HSE06 on r²SCAN geometries predicts that an H atom (neighbours Ga at 1.61 Å (which has 4 O), Ga at 1.76 Å (3 O); nearest O at 2.55 and 2.56 Å) at an O vacancy holding one H (charge 0; as H on metal; the missing O was bonded to 3 Ga; nearest metals Ga at 1.7 Å, Ga at 1.8 Å, Ga at 2.1 Å, Ga at 3.4 Å and Ga at 3.4 Å) in amorphous-phase Ga₂O₃ (remark: a learned potential made the glass; this form is never the stable one in HSE06) has a s-projected atomic spin population (PAW sphere) of 0.029 electrons.
HSE06 on r²SCAN geometries predicts that an H atom (no metal; nearest O at 2.22 and 2.25 Å; H at 0.771 Å) at an O vacancy holding two H (charge +1; as H2; the missing O was bonded to 3 Ga; nearest metals Ga at 1.9 Å, Ga at 2.4 Å, Ga at 2.8 Å, Ga at 3.0 Å and Ga at 3.2 Å) in amorphous In-Ga-Zn-O (In:Ga:Zn = 1:4:1) (remark: a learned potential made the glass; this form is never the stable one in HSE06) has a s-projected atomic spin population (PAW sphere) of 0.064 electrons.
HSE06 on r²SCAN geometries gives an O atom (neighbours Zn at 1.88 Å (which has 4 O), In at 2.07 Å (4 O), In at 2.18 Å (5 O); 3.01 Å from the defect) at an O vacancy holding one H (charge 0; as H on metal; the missing O was bonded to 4 In; nearest metals In at 2.1 Å, In at 2.2 Å, In at 2.6 Å, In at 2.7 Å and Ga at 3.6 Å) in InGaZnO₄ (amorphous, low density, 5.53 g/cm³) (remark: a learned potential made the glass; this form is never the stable one in HSE06) a s-projected atomic spin population (PAW sphere) of 0.003 electrons and a p-projected spin density integrated over the atomic PAW sphere of 0.053 electrons.
HSE06 on r²SCAN geometries gives an In atom (neighbours O at 2.09, 2.16, 2.17, 2.17, 2.19 and 2.59 Å; nearest metal Ga at 3.00 Å; 4.67 Å from the defect) at an O vacancy (charge +1; the missing O was bonded to 1 In, 1 Ga and 1 Zn; nearest metals Ga at 1.8 Å, In at 2.3 Å, Zn at 2.6 Å, Ga at 3.4 Å and Zn at 3.5 Å) in amorphous In-Ga-Zn-O (In:Ga:Zn = 2:1:1) (remark: a learned potential made the glass; it may ionize in a larger cell; this form is never the stable one in HSE06) a s-projected atomic spin population (PAW sphere) of 0.003 electrons, a p-projected spin density integrated over the atomic PAW sphere of 0.001 electrons and a d-orbital spin population in the atom's PAW sphere of 0.000 electrons.
HSE06 on r²SCAN geometries gives a Zn atom (neighbours O at 1.86, 1.89 and 1.91 Å; nearest metal Zn at 2.89 Å; 1.98 Å from the defect) at an O vacancy (charge +1; the missing O was bonded to 2 Ga and 2 Zn; nearest metals Ga at 1.8 Å, Zn at 2.0 Å, Zn at 2.2 Å, Ga at 2.3 Å and Ga at 3.2 Å) in amorphous Ga-Zn-O with Ga:Zn = 5:1 (remark: a learned potential made the glass; this form is never the stable one in HSE06) a s-projected atomic spin population (PAW sphere) of 0.005 electrons, a p-projected spin density integrated over the atomic PAW sphere of 0.019 electrons and a d-orbital spin population in the atom's PAW sphere of 0.013 electrons.
DFT (r2SCAN) gives an O atom (neighbours Ga at 1.81 Å (which has 3 O), Ga at 1.89 Å (4 O), In at 2.36 Å (6 O); 2.26 Å from the defect) at an O vacancy (charge +1; the missing O was bonded to 3 Ga; nearest metals Ga at 1.7 Å, Ga at 1.9 Å, Ga at 2.3 Å, In at 3.5 Å and Ga at 3.7 Å) in amorphous In-Ga oxide (In:Ga = 1:5) (remark: a learned potential made the glass; this form is never the stable one in HSE06) a s-projected atomic spin population (PAW sphere) of 0.004 electrons and a p-projected spin density integrated over the atomic PAW sphere of 0.085 electrons.
HSE06 on r²SCAN geometries predicts that an O atom (neighbours Ga at 1.89 Å (which has 5 O), Ga at 1.93 Å (5 O), In at 2.33 Å (4 O), In at 2.35 Å (6 O); 3.44 Å from the defect) at an O vacancy (charge +1; the missing O was bonded to 4 In; nearest metals In at 2.2 Å, In at 2.2 Å, In at 2.3 Å, In at 2.3 Å and Ga at 3.8 Å) in amorphous In-Ga-Zn-O (In:Ga:Zn = 3:1:1) (remark: a learned potential made the glass; it may ionize in a larger cell; this form is never the stable one in HSE06) has a s-projected atomic spin population (PAW sphere) of 0.005 electrons and a p-projected spin density integrated over the atomic PAW sphere of 0.032 electrons.
HSE06 on r²SCAN geometries gives a Zn atom (neighbours O at 1.95, 1.97, 1.99 and 2.16 Å; H at 1.75 Å; nearest metal Ga at 2.85 Å; 1.75 Å from the defect) at interstitial H (charge 0; as H on metal; nearest metals Zn at 1.7 Å, Ga at 2.8 Å, Ga at 2.8 Å, Zn at 3.0 Å and Zn at 3.1 Å) in amorphous In-Ga-Zn oxide (In:Ga:Zn = 1:3:2) (remark: a learned potential made the glass; the structure isn't a minimum in HSE06; this form is never the stable one in HSE06) a s-projected atomic spin population (PAW sphere) of -0.007 electrons, a p-projected spin density integrated over the atomic PAW sphere of 0.020 electrons and a d-orbital spin population in the atom's PAW sphere of 0.065 electrons.
LAK on r²SCAN geometries predicts that a Ga atom (neighbours O at 1.90, 1.93, 1.97, 2.00 and 2.13 Å; H at 1.78 Å; nearest metal Ga at 2.75 Å; 1.78 Å from the defect) at interstitial H (charge 0; as H on metal; nearest metals Ga at 1.8 Å, Ga at 2.5 Å, Zn at 2.7 Å, Zn at 3.1 Å and Zn at 3.3 Å) in amorphous In-Ga-Zn oxide (In:Ga:Zn = 1:3:6) (remark: a learned potential made the glass; this form is never the stable one in HSE06) has a s-projected atomic spin population (PAW sphere) of -0.014 electrons, a p-projected spin density integrated over the atomic PAW sphere of -0.003 electrons and a d-orbital spin population in the atom's PAW sphere of 0.033 electrons.
DFT (r2SCAN) gives an In atom (neighbours O at 2.13, 2.18, 2.22, 2.25 and 2.26 Å; H at 2.06 Å; nearest metal Ga at 3.08 Å; 2.06 Å from the defect) at an O vacancy holding one H (charge 0; as H on metal; the missing O was bonded to 2 In and 1 Ga; nearest metals Ga at 1.8 Å, In at 2.2 Å, In at 2.3 Å, Ga at 3.0 Å and Ga at 3.4 Å) in amorphous In-Ga oxide (In:Ga = 1:2) (remark: a learned potential made the glass; this form is never the stable one in HSE06) a s-projected atomic spin population (PAW sphere) of 0.003 electrons, a p-projected spin density integrated over the atomic PAW sphere of 0.005 electrons and a d-orbital spin population in the atom's PAW sphere of 0.002 electrons.
DFT (r2SCAN) predicts that an In atom (neighbours O at 2.15, 2.15, 2.15, 2.16 and 2.17 Å; nearest metal Zn at 2.94 Å; 4.52 Å from the defect) at an O vacancy holding one H (charge 0; as H on metal; the missing O was bonded to 2 In and 1 Zn; nearest metals Zn at 1.8 Å, In at 2.1 Å, In at 2.4 Å, Zn at 2.9 Å and Ga at 3.6 Å) in amorphous In-Ga-Zn-O (In:Ga:Zn = 2:1:2) (remark: a learned potential made the glass; this form is never the stable one in HSE06) has a s-projected atomic spin population (PAW sphere) of 0.001 electrons, a p-projected spin density integrated over the atomic PAW sphere of 0.000 electrons and a d-orbital spin population in the atom's PAW sphere of 0.001 electrons.
HSE06 on r²SCAN geometries predicts that a Ga atom (neighbours O at 1.78, 1.83, 1.86 and 1.90 Å; nearest metal Ga at 2.78 Å; 2.56 Å from the defect) at interstitial H (charge 0; as H on metal; nearest metals Zn at 1.7 Å, Zn at 2.0 Å, Ga at 2.6 Å, Ga at 3.3 Å and In at 3.3 Å) in amorphous In-Ga-Zn-O (In:Ga:Zn = 1:1:2) (remark: a learned potential made the glass; the structure isn't a minimum in HSE06; this form is never the stable one in HSE06) has a s-projected atomic spin population (PAW sphere) of -0.003 electrons, a p-projected spin density integrated over the atomic PAW sphere of -0.004 electrons and a d-orbital spin population in the atom's PAW sphere of 0.000 electrons.